Relaxed structures from a DFT study of these cases:
- interstitial N in CuAl (C2/m)
- N at a vacancy of Cu near Cu on Al's site in CuAl (C2/m)
- interstitial N next to a vacancy of Al in CuAl (C2/m)
- interstitial N next to a vacancy of Cu in CuAl (C2/m)
- off-center N on Cu's site in CuAl (C2/m)

They can include metastable forms and reference structures, such as a clean host or a free molecule. Learned potentials proposed many of the starting structures, and made any amorphous part.

A periodic cell (Al120Cu120N), relaxed in r2SCAN:
241
Lattice="-8.0556 -12.1939 -5.623 -8.0556 12.1939 -5.623 15.8991 0 -5.6252" pbc="T T T"
Cu -0.201 0 -16.836
Cu -2.376 0 -15.426
Al -0.127 0 -14.232
Al -2.186 -2.06 -14.019
Al -2.186 2.06 -14.019
Al 1.804 -2.042 -13.835
Al -4.22 0 -13.818
Al 1.804 2.042 -13.835
Cu 5.711 -8.171 -12.597
Cu -0.288 -6.096 -12.597
Cu 5.702 -4.075 -12.597
Cu -0.285 -2.039 -12.579
Cu -6.302 0 -12.585
Cu 5.701 0 -12.598
Cu -0.285 2.039 -12.579
Cu 5.702 4.075 -12.597
Cu -0.288 6.096 -12.597
Cu 5.711 8.171 -12.597
Cu 4.057 -6.102 -12.529
Cu -1.935 -4.073 -12.522
Cu -7.939 -2.033 -12.53
Cu 4.057 -2.036 -12.531
Cu -1.944 0 -12.533
Cu -7.939 2.033 -12.53
Cu 4.057 2.036 -12.531
Cu -1.935 4.073 -12.522
Cu 4.057 6.102 -12.529
Al 0.393 -8.126 -11.271
Al 6.394 -6.1 -11.274
Al 0.412 -4.069 -11.269
Al -5.591 -2.034 -11.274
Al 6.4 -2.033 -11.278
Al -11.578 0 -11.272
Al 0.412 0 -11.272
Al -5.591 2.034 -11.274
Al 6.4 2.033 -11.278
Al 0.412 4.069 -11.269
Al 6.394 6.1 -11.274
Al 0.393 8.126 -11.271
Al 6.422 -10.136 -11.177
Al 3.301 -8.127 -11.218
Al -2.683 -6.1 -11.224
Cu 1.857 -6.099 -11.249
Cu -4.139 -4.068 -11.247
Al 3.312 -4.066 -11.222
Cu -10.13 -2.033 -11.246
Al -2.688 -2.035 -11.216
Cu 1.864 -2.034 -11.245
Al -8.679 0 -11.221
Cu -4.141 0 -11.245
Al 3.314 0 -11.219
Cu -10.13 2.033 -11.246
Al -2.688 2.035 -11.216
Cu 1.864 2.034 -11.245
Cu -4.139 4.068 -11.247
Al 3.312 4.066 -11.222
Al -2.683 6.1 -11.224
Cu 1.857 6.099 -11.249
Al 3.301 8.127 -11.218
Al 6.422 10.136 -11.177
Cu 5.643 -8.116 -9.954
Cu -0.341 -6.099 -9.964
Cu -6.336 -4.066 -9.968
Cu 5.653 -4.065 -9.965
Cu -12.318 -2.034 -9.959
Cu -0.334 -2.035 -9.963
Cu -6.332 0 -9.96
Cu 5.666 0 -9.965
Cu -12.318 2.034 -9.959
Cu -0.334 2.035 -9.963
Cu -6.336 4.066 -9.968
Cu 5.653 4.065 -9.965
Cu -0.341 6.099 -9.964
Cu 5.643 8.116 -9.954
Cu 3.997 -10.165 -9.886
Cu -1.99 -8.13 -9.899
Cu 4.003 -6.097 -9.897
Cu -1.989 -4.069 -9.901
Cu -7.981 -2.035 -9.9
Cu 4.015 -2.033 -9.902
Cu -13.962 0 -9.885
Cu -1.984 0 -9.91
Cu -7.981 2.035 -9.9
Cu 4.015 2.033 -9.902
Cu -1.989 4.069 -9.901
Cu 4.003 6.097 -9.897
Cu -1.99 8.13 -9.899
Cu 3.997 10.165 -9.886
Al -4.079 -8.127 -8.654
Al 1.91 -6.099 -8.656
Al -4.084 -4.073 -8.661
Al 1.925 -2.031 -8.661
Al -4.08 0 -8.66
Al 7.934 0 -8.653
Al 1.925 2.031 -8.661
Al -4.084 4.073 -8.661
Al 1.91 6.099 -8.656
Al -4.079 8.127 -8.654
Al 1.902 -10.162 -8.644
Al 7.901 -8.13 -8.648
Al -10.06 -6.137 -8.648
Al 7.904 -4.063 -8.649
Al -10.065 -2.038 -8.65
Al -10.065 2.038 -8.65
Al 7.904 4.063 -8.649
Al -10.06 6.137 -8.648
Al 7.901 8.13 -8.648
Al 1.902 10.162 -8.644
Al -0.112 -8.131 -8.436
Al -6.103 -6.101 -8.435
Al 5.889 -6.09 -8.435
Al -12.076 -4.073 -8.435
Al -0.102 -4.073 -8.447
Al 11.874 -4.051 -8.429
Al -6.103 -2.037 -8.44
Al 5.895 -2.032 -8.44
Al -12.08 0 -8.431
Al -0.104 0 -8.445
Al -6.103 2.037 -8.44
Al 5.895 2.032 -8.44
Al -12.076 4.073 -8.435
Al -0.102 4.073 -8.447
Al 11.874 4.051 -8.429
Al -6.103 6.101 -8.435
Al 5.889 6.09 -8.435
Al -0.112 8.131 -8.436
Al -2.137 -10.166 -8.221
Al -8.117 -8.175 -8.233
Al 3.861 -8.121 -8.211
Al -2.128 -6.098 -8.223
Al 9.86 -6.09 -8.218
Al -8.114 -4.077 -8.222
Al 3.869 -4.066 -8.221
Al -2.127 -2.037 -8.243
Al 9.877 -2.028 -8.206
Al -8.115 0 -8.222
Al 3.878 0 -8.228
Al -2.127 2.037 -8.243
Al 9.877 2.028 -8.206
Al -8.114 4.077 -8.222
Al 3.869 4.066 -8.221
Al -2.128 6.098 -8.223
Al 9.86 6.09 -8.218
Al 3.861 8.121 -8.211
Al -8.117 8.175 -8.233
Al -2.137 10.166 -8.221
Cu -4.227 -10.163 -6.976
Cu 1.769 -8.128 -6.975
Cu -4.218 -6.098 -6.975
Cu 1.775 -4.066 -6.977
Cu -4.218 -2.045 -6.998
Cu 7.768 -2.034 -6.977
Cu 1.785 0 -6.99
Cu -4.218 2.045 -6.998
Cu 7.768 2.034 -6.977
Cu 1.775 4.066 -6.977
Cu -4.218 6.098 -6.975
Cu 1.769 8.128 -6.975
Cu -4.227 10.163 -6.976
Cu -5.869 -8.136 -6.915
Cu 0.128 -6.102 -6.913
Cu -5.861 -4.064 -6.91
Cu 6.116 -4.064 -6.909
Cu 12.094 -2.057 -6.89
Cu 0.133 -2.037 -6.945
Cu -5.861 0 -6.917
Cu 6.128 0 -6.916
Cu 0.133 2.037 -6.945
Cu 12.094 2.057 -6.89
Cu -5.861 4.064 -6.91
Cu 6.116 4.064 -6.909
Cu 0.128 6.102 -6.913
Cu -5.869 8.136 -6.915
Cu 13.606 0 -6.55
Al -3.529 -8.13 -5.652
Al 2.47 -6.097 -5.652
Al -3.52 -4.066 -5.651
Cu -2.062 -2.043 -5.679
Al 2.478 -2.034 -5.656
Al -3.52 0 -5.711
Cu -2.062 2.043 -5.679
Al 2.478 2.034 -5.656
Al -3.52 4.066 -5.651
Al 2.47 6.097 -5.652
Al -3.529 8.13 -5.652
Al -6.605 -10.156 -5.585
Cu -8.048 -8.111 -5.619
Al -0.623 -8.13 -5.601
Al -6.594 -6.092 -5.595
Cu -2.071 -6.102 -5.627
Cu -8.05 -4.061 -5.621
Al -0.617 -4.075 -5.624
Cu 3.924 -4.067 -5.629
Al -6.593 -2.026 -5.593
Al 5.371 -2.031 -5.605
Cu 9.893 -2.044 -5.609
Cu -8.044 0 -5.623
Al -0.617 0 -5.632
Cu 3.922 0 -5.633
Al 8.449 0 -5.648
Al 11.297 0 -5.586
Al -6.593 2.026 -5.593
Al 5.371 2.031 -5.605
Cu 9.893 2.044 -5.609
Cu -8.05 4.061 -5.621
Al -0.617 4.075 -5.624
Cu 3.924 4.067 -5.629
Al -6.594 6.092 -5.595
Cu -2.071 6.102 -5.627
Cu -8.048 8.111 -5.619
Al -0.623 8.13 -5.601
Al -6.605 10.156 -5.585
Cu -4.262 -2.03 -4.35
Cu 1.696 0 -4.362
Cu -4.262 2.03 -4.35
Cu -5.905 -8.123 -4.267
Cu -4.259 -6.094 -4.335
Cu 0.078 -6.095 -4.282
Cu -5.902 -4.057 -4.271
Cu 1.736 -4.074 -4.343
Cu 0.117 -2.069 -4.337
Cu 7.704 -2.032 -4.338
Cu -5.852 0 -4.258
Cu 6.054 0 -4.273
Cu 7.704 2.032 -4.338
Cu 0.117 2.069 -4.337
Cu -5.902 4.057 -4.271
Cu 1.736 4.074 -4.343
Cu -4.259 6.094 -4.335
Cu 0.078 6.095 -4.282
Cu -5.905 8.123 -4.267
Al -2.012 -1.941 -3.133
Al -2.012 1.941 -3.133
Al 3.951 0 -3.037
N -1.911 0 -2.886
Al 1.939 -2.025 -2.816
Al -3.887 0 -2.804
Al 7.938 0 -2.812
Al 1.939 2.025 -2.816
Al -0.047 0 -2.581
Cu 2.187 0 -1.265

A periodic cell (Al120Cu120N), relaxed in r2SCAN:
241
Lattice="-8.0556 -12.1939 -5.623 -8.0556 12.1939 -5.623 15.8991 0 -5.6252" pbc="T T T"
Cu -2.409 -0.019 -15.612
Al -0.142 -0.022 -14.285
Al -2.185 -2.027 -14.075
Al -2.094 1.981 -14.093
Al 3.811 4.063 -14.061
Al 1.809 -2.046 -13.844
Al -4.178 -0.008 -13.845
Al 1.806 2.023 -13.847
Cu 4.029 -6.134 -12.604
Cu -2 -4.061 -12.59
Cu 5.728 -4.088 -12.592
Cu -0.296 -2 -12.626
Cu -6.282 -0.015 -12.6
Cu 5.706 0 -12.6
Cu -0.269 2.014 -12.584
Cu -1.929 4.055 -12.553
Cu 5.686 4.064 -12.597
Cu 5.692 8.124 -12.601
Cu 5.673 -8.1 -12.528
Cu -7.933 -2.042 -12.537
Cu 4.062 -2.028 -12.541
Cu -1.924 -0.009 -12.524
Cu -7.96 1.999 -12.519
Cu 4.052 2.031 -12.526
Cu 4.031 6.097 -12.534
Al 0.218 -4.045 -11.391
Al 6.447 -10.205 -11.329
Al 0.477 -8.065 -11.257
Cu 1.839 -5.949 -11.328
Cu -4.144 -4.066 -11.254
Cu 1.866 -2.075 -11.268
Cu -10.121 -2.043 -11.252
Al -5.593 -2.04 -11.28
Al 6.402 -2.034 -11.276
Al -11.577 -0.01 -11.275
Cu -4.13 -0.012 -11.252
Al 6.402 2.039 -11.28
Al 0.385 4.075 -11.299
Cu 1.833 6.1 -11.259
Al 6.39 6.095 -11.282
Al 0.365 8.116 -11.317
Al 6.397 10.149 -11.28
Al -2.668 -6.09 -11.221
Al 6.383 -6.098 -11.191
Al 3.593 -4.155 -11.245
Al -2.675 -2.039 -11.23
Al -8.677 -0.017 -11.213
Al 0.423 -0.012 -11.24
Al 3.297 0.002 -11.229
Cu -10.132 2.019 -11.237
Al -5.582 2.002 -11.245
Al -2.676 2.031 -11.246
Cu 1.855 2.034 -11.244
Cu -4.145 4.051 -11.164
Al 3.29 4.067 -11.226
Al -2.677 6.077 -11.247
Al 3.285 8.129 -11.229
Al 3.44 -7.797 -10.774
Cu 5.853 -8.279 -9.982
Cu -6.33 -4.068 -9.968
Cu -12.308 -2.04 -9.965
Cu -0.332 -2.038 -9.959
Cu -6.328 -0.017 -9.96
Cu 5.663 0.034 -9.977
Cu -12.312 2.024 -9.963
Cu -0.346 2.036 -9.97
Cu 5.638 4.065 -9.98
Cu -0.352 6.095 -9.984
Cu 5.637 8.125 -9.974
Cu 4.024 -10.177 -9.889
Cu -1.969 -8.125 -9.897
Cu -0.295 -6.075 -9.947
Cu -2.013 -4.064 -9.904
Cu 5.724 -4.048 -9.874
Cu -7.975 -2.042 -9.893
Cu 4.008 -1.997 -9.912
Cu -13.954 -0.011 -9.901
Cu -1.995 0.008 -9.9
Cu -7.97 2.025 -9.902
Cu 4.002 2.039 -9.893
Cu -6.334 4.05 -9.898
Cu -1.986 4.057 -9.889
Cu -7.98 6.084 -9.892
Cu 3.988 6.096 -9.909
Cu -1.993 8.124 -9.935
Cu 3.991 10.156 -9.912
Cu 1.883 -4.008 -9.612
N 3.7 -6.972 -8.997
Al 1.875 -10.229 -8.657
Al -4.067 -8.133 -8.661
Al 7.929 -4.064 -8.653
Al -10.058 -2.036 -8.652
Al -4.08 0.009 -8.65
Al -10.065 2.027 -8.651
Al 1.904 2.043 -8.653
Al 7.898 4.068 -8.659
Al 1.901 6.091 -8.661
Al -4.073 8.119 -8.659
Al 7.888 8.139 -8.678
Al 1.902 10.16 -8.66
Al 7.913 -8.108 -8.646
Al 2.04 -6.211 -8.626
Al 5.4 -6.179 -8.604
Al -10.047 -6.105 -8.642
Al -4.08 -4.074 -8.649
Al 1.884 -1.791 -8.631
Al 7.922 0.045 -8.639
Al -4.066 4.059 -8.617
Al -10.075 6.096 -8.648
Al 5.949 -1.968 -8.476
Al 5.866 6.088 -8.454
Al -0.114 8.128 -8.457
Al -0.067 -8.133 -8.441
Al -6.087 -6.098 -8.436
Al -12.07 -4.057 -8.438
Al 11.866 -4.065 -8.434
Al -6.088 -2.037 -8.436
Al -12.077 0.001 -8.436
Al -0.149 0.027 -8.404
Al 11.869 0.016 -8.421
Al -6.102 2.015 -8.416
Al 5.901 2.054 -8.433
Al 11.854 4.037 -8.403
Al -0.105 4.064 -8.438
Al -6.1 6.099 -8.425
Al -0.123 12.186 -8.431
Al -0.226 -4.05 -8.347
Al -2.116 -10.16 -8.222
Al -8.121 -8.126 -8.214
Al -2.106 -6.124 -8.223
Al 9.818 -6.099 -8.221
Al -8.095 -4.069 -8.217
Al -2.132 -2.017 -8.223
Al 9.852 -2.03 -8.229
Al -8.105 -0.014 -8.215
Al 3.903 0.037 -8.196
Al -2.123 2.043 -8.212
Al 9.885 2.052 -8.184
Al -8.129 4.061 -8.207
Al 3.867 4.063 -8.221
Al -2.122 6.095 -8.223
Al 9.831 6.109 -8.246
Al -8.113 8.13 -8.223
Al 3.839 8.128 -8.244
Al -2.127 10.152 -8.236
Al 3.896 -3.746 -8.141
Al 3.866 -8.52 -7.978
Cu -4.205 -10.169 -6.98
Cu -4.199 -6.096 -6.977
Cu 7.658 -6.103 -7.045
Cu 1.774 -4.089 -7.008
Cu 6.075 -4.117 -7.015
Cu -4.211 -2.032 -6.968
Cu 7.772 -2.009 -6.964
Cu 1.775 0.044 -6.957
Cu 13.756 -0.017 -6.979
Cu -4.209 2.03 -6.967
Cu 7.788 2.07 -6.956
Cu 1.775 4.069 -6.974
Cu -4.211 6.093 -6.968
Cu 7.741 6.089 -7.004
Cu 1.763 8.123 -6.982
Cu -4.207 10.152 -6.98
Cu -5.833 -8.13 -6.921
Cu 0.152 -6.119 -6.909
Cu -5.847 -4.064 -6.907
Cu 0.116 -2.012 -6.873
Cu 12.1 -2.028 -6.909
Cu -5.853 -0.004 -6.899
Cu 6.141 0.021 -6.895
Cu 0.131 2.042 -6.886
Cu -5.869 4.062 -6.917
Cu 6.128 4.073 -6.898
Cu 0.122 6.097 -6.914
Cu -5.859 8.124 -6.916
Cu 1.689 -8.198 -6.834
Cu 12.119 2.072 -6.847
Cu -7.993 -8.141 -5.673
Al 2.467 -2.034 -5.673
Al 5.375 -2.044 -5.658
Al 2.465 6.097 -5.652
Al -3.519 8.122 -5.651
Al -6.572 -10.177 -5.608
Al -3.517 -8.133 -5.647
Al -0.646 -8.141 -5.587
Al -6.593 -6.096 -5.602
Cu -2.069 -6.098 -5.617
Al 2.461 -6.116 -5.627
Cu -8.034 -4.065 -5.625
Al -3.517 -4.066 -5.641
Al -0.602 -4.073 -5.579
Cu 3.914 -4.077 -5.629
Al -6.589 -2.03 -5.595
Cu -2.068 -2.034 -5.614
Cu 9.902 -2.022 -5.629
Cu -8.045 0.003 -5.619
Al -3.516 0.001 -5.641
Al -0.627 0.011 -5.57
Cu 3.927 0.003 -5.616
Al 8.492 0.036 -5.634
Al 11.351 0.021 -5.595
Al -6.598 2.034 -5.588
Cu -2.07 2.039 -5.605
Al 2.482 2.045 -5.634
Al 5.375 2.041 -5.597
Cu 9.96 2.132 -5.591
Cu -8.054 4.068 -5.623
Al -3.528 4.066 -5.628
Al -0.615 4.069 -5.594
Cu 3.929 4.076 -5.628
Al -6.595 6.094 -5.594
Cu -2.067 6.095 -5.616
Cu -8.055 8.122 -5.633
Al -0.613 8.123 -5.602
Al -6.592 10.15 -5.607
Cu -8.035 12.167 -5.631
Cu 7.709 -2.033 -4.358
Cu 7.716 2.052 -4.353
Cu -5.901 -8.136 -4.279
Cu -4.269 -6.099 -4.33
Cu -5.893 -4.059 -4.282
Cu 1.731 -4.069 -4.346
Cu -4.25 -2.024 -4.329
Cu 0.082 -2.035 -4.268
Cu -5.901 0.008 -4.264
Cu 1.727 0.002 -4.337
Cu 6.072 -0.003 -4.286
Cu -4.267 2.032 -4.346
Cu -5.905 4.065 -4.272
Cu 1.731 4.065 -4.335
Cu -4.248 6.094 -4.302
Cu 0.085 6.093 -4.274
Cu -5.904 8.129 -4.283
Cu 0.067 2.042 -4.25
Al -2.009 -2.032 -3.024
Al 3.989 0.001 -3.03
Al -2.031 2.039 -3.002
Al 1.973 -2.04 -2.824
Al 1.961 2.03 -2.808
Al -0.052 -0.006 -2.593
Cu 2.207 -0.014 -1.297

A periodic cell (Al120Cu120N), relaxed in r2SCAN:
241
Lattice="-8.0556 -12.1939 -5.623 -8.0556 12.1939 -5.623 15.8991 0 -5.6252" pbc="T T T"
Cu -2.417 0.011 -15.603
Al -0.154 -0.001 -14.285
Al -2.19 -2.013 -14.072
Al -2.142 2.031 -14.071
Al 3.806 4.061 -14.058
Al 1.805 -2.044 -13.849
Al -4.19 0.046 -13.848
Al 1.806 2.022 -13.844
Cu 5.698 -8.118 -12.591
Cu 4.045 -6.129 -12.63
Cu -1.99 -4.062 -12.587
Cu 5.727 -4.085 -12.605
Cu -0.299 -2.001 -12.629
Cu -6.276 0.004 -12.592
Cu 5.698 -0.01 -12.592
Cu -0.278 2.017 -12.591
Cu 5.687 4.061 -12.598
Cu 5.687 8.127 -12.596
Cu -7.924 -2.031 -12.532
Cu 4.061 -2.034 -12.541
Cu -1.933 0.002 -12.531
Cu -7.938 2.019 -12.524
Cu 4.05 2.024 -12.525
Cu -1.903 4.039 -12.492
Cu 4.032 6.094 -12.535
Al 0.253 -4.063 -11.42
Al 6.429 -10.183 -11.305
Al 0.448 -8.1 -11.262
Cu 1.87 -6.03 -11.273
Al 3.564 -4.166 -11.287
Cu -4.139 -4.062 -11.255
Cu 1.862 -2.066 -11.279
Al -5.587 -2.032 -11.273
Al 6.403 -2.035 -11.267
Al -11.571 -0.001 -11.271
Al 6.394 2.031 -11.279
Al 0.406 4.066 -11.279
Cu 1.837 6.097 -11.259
Al 6.384 6.095 -11.281
Al 0.382 8.119 -11.293
Al 6.39 10.16 -11.278
Al 3.356 -8.049 -11.203
Al -2.678 -6.091 -11.228
Al 6.367 -6.099 -11.234
Cu -10.116 -2.033 -11.246
Al -2.665 -2.036 -11.228
Al -8.669 -0.004 -11.218
Cu -4.128 -0.01 -11.247
Al 0.416 -0.014 -11.246
Al 3.305 -0.024 -11.214
Cu 7.846 -0.003 -11.243
Cu -10.123 2.027 -11.241
Al -5.581 2.016 -11.241
Al -2.683 2.025 -11.22
Cu 1.858 2.023 -11.245
Cu -4.135 4.045 -11.181
Al 3.296 4.059 -11.222
Cu 7.838 4.065 -11.25
Al -2.68 6.093 -11.216
Al 3.293 8.131 -11.224
Cu 5.716 -8.214 -10.009
Cu -0.336 -6.08 -9.985
Cu -6.324 -4.064 -9.968
Cu -0.313 -2.058 -9.958
Cu -12.312 -2.034 -9.97
Cu -6.327 -0.008 -9.955
Cu 5.648 0 -9.968
Cu -12.311 2.027 -9.962
Cu -0.345 2.033 -9.968
Cu 5.636 4.056 -9.977
Cu -0.346 6.095 -9.969
Cu 5.637 8.133 -9.967
Cu 3.997 -10.094 -9.884
Cu -1.975 -8.128 -9.897
Cu -2.007 -4.064 -9.905
Cu 5.743 -4.025 -9.922
Cu 3.97 -2.105 -9.885
Cu -7.971 -2.033 -9.894
Cu -13.957 -0.008 -9.898
Cu -1.989 0.001 -9.898
Cu -7.974 2.03 -9.894
Cu 4 2.015 -9.892
Cu -6.331 4.063 -9.931
Cu -1.984 4.056 -9.873
Cu -7.981 6.093 -9.887
Cu 3.992 6.095 -9.908
Cu -1.986 8.134 -9.898
Cu 3.992 10.178 -9.908
Cu 1.874 -3.971 -9.627
Al -4.065 -8.132 -8.653
Al 7.885 -8.141 -8.661
Al 1.997 -6.245 -8.708
Al -10.04 -6.107 -8.671
Al -10.057 -2.034 -8.654
Al 7.897 -0.002 -8.65
Al 1.906 2.036 -8.652
Al 7.897 4.061 -8.661
Al 1.907 6.093 -8.658
Al -4.076 8.133 -8.653
Al 7.888 8.137 -8.684
Al 1.911 10.18 -8.652
Al 1.913 -10.12 -8.639
Al 5.718 -6.166 -8.592
Al -4.076 -4.069 -8.649
Al 7.911 -4.06 -8.649
Al 1.903 -1.834 -8.571
Al -4.075 0.004 -8.648
Al -10.067 2.026 -8.647
Al -4.074 4.058 -8.623
Al -10.076 6.095 -8.645
Al -12.065 -4.051 -8.457
Al 5.871 6.086 -8.452
Al -0.098 -12.186 -8.436
Al -0.089 -8.121 -8.428
N 3.837 -6.259 -8.416
Al -6.08 -6.097 -8.437
Al 11.862 -4.067 -8.432
Al -6.091 -2.036 -8.432
Al 5.87 -2.031 -8.431
Al -12.081 0.001 -8.434
Al -0.133 0.015 -8.411
Al 11.863 0.002 -8.431
Al -6.101 2.027 -8.421
Al 5.893 2.036 -8.438
Al -0.102 4.064 -8.431
Al -6.088 6.098 -8.437
Al -0.102 8.133 -8.443
Al -0.212 -4.06 -8.348
Al -2.117 -10.165 -8.219
Al -8.104 -8.127 -8.223
Al -2.102 -6.116 -8.218
Al 9.815 -6.106 -8.224
Al 3.881 -4.344 -8.167
Al -8.092 -4.071 -8.226
Al -2.126 -2.015 -8.223
Al 9.853 -2.029 -8.223
Al -8.109 -0.006 -8.213
Al 3.888 0.003 -8.201
Al -2.119 2.036 -8.207
Al 9.859 2.039 -8.213
Al -8.121 4.066 -8.212
Al 3.866 4.059 -8.223
Al -2.125 6.099 -8.222
Al 9.839 6.105 -8.238
Al -8.118 8.126 -8.215
Al 3.843 8.135 -8.242
Al -2.115 10.165 -8.218
Al 3.916 -8.126 -8.096
Cu -4.206 -10.163 -6.973
Cu -4.197 -6.098 -6.973
Cu 7.677 -6.108 -7.014
Cu 1.75 -4.02 -6.972
Cu -4.209 -2.033 -6.97
Cu 7.759 -2.03 -6.971
Cu 13.749 -0.003 -6.976
Cu -4.211 2.029 -6.967
Cu 7.769 2.045 -6.969
Cu 1.779 4.067 -6.973
Cu -4.216 6.097 -6.957
Cu 7.754 6.074 -7.003
Cu 1.772 8.133 -6.976
Cu -4.207 10.161 -6.976
Cu 1.74 -8.183 -6.902
Cu -5.841 -8.129 -6.911
Cu 0.174 -6.107 -6.902
Cu -5.843 -4.066 -6.905
Cu 6.107 -4.077 -6.942
Cu 0.107 -2.008 -6.863
Cu 12.098 -2.03 -6.908
Cu -5.857 -0.001 -6.906
Cu 1.772 0.046 -6.944
Cu 6.124 0.004 -6.904
Cu 0.132 2.041 -6.892
Cu 12.11 2.04 -6.894
Cu -5.867 4.063 -6.905
Cu 6.124 4.066 -6.905
Cu 0.128 6.1 -6.915
Cu -5.86 8.128 -6.911
Cu -8.024 -8.141 -5.654
Al 2.485 -6.095 -5.657
Al 2.472 6.099 -5.653
Al -3.511 8.13 -5.659
Al -6.581 -10.171 -5.602
Al -3.514 -8.131 -5.642
Al -0.624 -8.133 -5.595
Al -6.604 -6.1 -5.604
Cu -2.064 -6.099 -5.617
Cu -8.027 -4.063 -5.64
Al -3.513 -4.067 -5.64
Al -0.609 -4.068 -5.576
Cu 3.918 -4.054 -5.621
Al -6.587 -2.03 -5.598
Cu -2.073 -2.031 -5.608
Al 2.472 -2.02 -5.633
Al 5.377 -2.033 -5.602
Cu 9.904 -2.029 -5.627
Al -3.522 -0.001 -5.642
Al -0.629 0.011 -5.571
Cu 3.929 0.013 -5.607
Al 8.464 0.012 -5.647
Al 11.357 0.02 -5.594
Al -6.609 2.029 -5.596
Cu -2.067 2.036 -5.613
Al 2.484 2.047 -5.631
Al 5.386 2.038 -5.597
Cu 9.923 2.053 -5.629
Al -3.517 4.064 -5.647
Al -0.611 4.068 -5.594
Cu 3.929 4.072 -5.629
Al -6.609 6.096 -5.601
Cu -2.06 6.098 -5.63
Cu -8.061 8.127 -5.632
Al -0.608 8.13 -5.601
Al -6.604 10.159 -5.6
Cu -8.047 12.183 -5.624
Cu -5.912 -8.134 -4.273
Cu -4.272 -6.1 -4.331
Cu -5.903 -4.066 -4.276
Cu 1.73 -4.064 -4.326
Cu -4.257 -2.031 -4.333
Cu 0.078 -2.029 -4.259
Cu 7.716 -2.03 -4.343
Cu -5.91 0.003 -4.27
Cu 1.728 0.006 -4.329
Cu 6.079 0.004 -4.275
Cu -4.269 2.029 -4.346
Cu 0.081 2.038 -4.262
Cu 7.733 2.054 -4.339
Cu -5.911 4.062 -4.282
Cu 1.737 4.069 -4.338
Cu -4.252 6.096 -4.319
Cu 0.097 6.097 -4.283
Cu -5.907 8.129 -4.289
Al -2.012 -2.029 -3.018
Al 3.989 0.004 -3.023
Al -2.016 2.032 -3.025
Al 1.961 -2.031 -2.806
Al 1.964 2.034 -2.805
Al -4.025 4.035 -2.823
Al -0.055 0.003 -2.587
Cu 2.203 -0.007 -1.289
